* InAl2P2As [Imm2]: DFT-PBEsol (remark: doubtful) low-frequency dielectric constant 12.2
* monoclinic Ni2GeSi [P2_1/m], (010) slab, 8.4 Å film: PW91 (remark: doubtful: it includes the strain energy of another functional's geometry) γ_surf 1.59 J m⁻²
* FeN, (110) film, about 9 Å thick, with Ni for the outermost Fe: DFT (LDA) DOS within ~0.2 eV of E_F 0.663 states/eV per atom
* rocksalt AlAs [Fm-3m], neutral As vacancy, 54-atom cell: DFT (LDA) DOS within ~0.4 eV of E_F 0.330 states/eV per atom
* WMo2C3 [P-6m2], (11-20) surface, 8.6 Å film: DFT (r2SCAN) vacuum work function 4.41 eV
* Hf2TiN3 [I4/mmm], (110) surface, 6.7 Å film: SevenNet-0 (machine-learned potential) γ_surf 1.41 J m⁻²
* monoclinic Cd2HgZn2SeS4 [Cm]: DFT-PBEsol hole eff. mass (directional harmonic avg.) 0.240 m₀, alloy formation enthalpy from the Cm parent compounds Cd2HgZn2S5 and Cd2HgZn2Se5 5.590 meV atom⁻¹
* GeBi2Te4 [R-3m], sheet, 1 layer: HSE03 electron affinity (EA) 4.16 eV
* orthorhombic Ga4As3Sb [Pmm2]: GFN1-xTB (tight binding) atomic volume 25.3 Å3/atom
* Ti2GeO6 [C2]: DFT (LDA) (remark: doubtful) hole eff. mass (directional harmonic avg.) 2.681 m₀
* hexagonal HfMoN2 [P-6m2]: DFT (r2SCAN) DOS within ~0.4 eV of E_F 0.500 states/eV per atom
* TaWSe4 [P-6m2], neutral Ta vacancy, 24-atom cell: r2SCAN+rVV10 DOS within ~0.4 eV of E_F 0.266 states/eV per atom
* hexagonal TiNiCd [P-62m], Au substituting for Ni (next to 3 Cd, 2 Ni and 6 Ti), 16.7% Au: DFT (LDA) DOS within ~0.4 eV of E_F 0.881 states/eV per atom
* MnP-type VS, (001) slab, 5.7 Å film: DFT-PBEsol vacuum work function 4.53 eV
* monoclinic HfTiSi2 [P2_1/m], (010) slab, 9.3 Å film: DFT (r2SCAN) vacuum work function 3.75 eV
* orthorhombic Ag2GeS3 [Cmc2_1], (100) slab, 5.8 Å film: PBEsol+D3(BJ) (remark: doubtful: it includes the strain energy of another functional's geometry) γ_surf 0.50 J m⁻²
* trigonal Cd3SSe2 [P-3m1], Ga substituting for Cd (next to 6 Se), 1 in 12: PET-OMAD-S (machine-learned potential) ΔE_sub 0.15 eV
* orthorhombic TiSe [Pnma], (001) slab, 6.3 Å film: DFT (r2SCAN) γ_surf 0.85 J m⁻²
* β-brass (CuZn) [Pm-3m], (110) slab, 6.3 Å film: MACE-MPA-0 (machine-learned potential) γ_surf 1.01 J m⁻²
* monoclinic CoNiSi2 [P2_1], (100) slab, 8.8 Å film: DFT-PBEsol DOS within ~0.2 eV of E_F 0.561 states/eV per atom
* Sc3AlN4 [C2/m]: DFT (r2SCAN) theoretical smallest valence-to-conduction band gap at the same k-point 1.728 eV
* trigonal HfTi2NbN4 [P3m1]: DFT (r2SCAN) DOS within ~0.4 eV of E_F 0.383 states/eV per atom
* wurtzite BP [P6_3mc], (10-10) slab, 8.3 Å film: DFT-PBEsol electron affinity (EA) 4.51 eV
* hexagonal NiFe [P-6m2], (11-20) slab, 8.6 Å film: DFT-PBE DOS within ~0.2 eV of E_F 0.881 states/eV per atom, largest atomic spin magnetic moment 3.098 μ_B
* CoSi2, (111) film, about 12 Å thick: DFT (r2SCAN) vacuum work function 5.16 eV
* MgFeB4 [P6/mmm], In substituting for Mg, 1 in 4: DFT-PBE lattice parameter along the a axis 3.017 angstrom, cell length c 6.779 angstrom, avg. dopant–NN distance (12 neighbors) 2.570 angstrom, atomic volume change ΔΩ/Ω_0 3.485 %
* rhombohedral Hf3VN4 [R-3m]: DFT-PBEsol lattice parameter along the a axis 3.132 angstrom, cell length c 30.07 angstrom
* β-Si3N4, S substituting for N (site 2 of 2), 1 in 24: DFT-PBE ΔE_sub 5.62 eV
* monoclinic Hf2SiSn [P2_1/m]: DFT-PBEsol lattice parameter along the a axis 5.347 angstrom, b lattice parameter 3.908 angstrom, cell length c 7.382 angstrom, crystal density 10.85 g/cm3, mean nearest-neighbor separation 2.668 angstrom, ∠(a, c) of the conventional cell 90.15 deg
* KNaAu2 [P4/mmm], (110) surface, 10.7 Å film: DFT-PBE mean nearest-neighbor separation 3.071 angstrom, slab thickness between the outermost nuclei 8.444 angstrom, shortest interatomic distance d_min 2.943 angstrom
* KNaIn2Te4 [I422]: DFT-PBEsol hole eff. mass (directional harmonic avg.) 0.506 m₀, alloy formation enthalpy from the I4/mcm parent compounds KInTe2 and NaInTe2 5.341 meV atom⁻¹
* monoclinic GeSiN2O [P2_1], (100) slab, 4.8 Å film: DFT-PBEsol ionisation energy 6.94 eV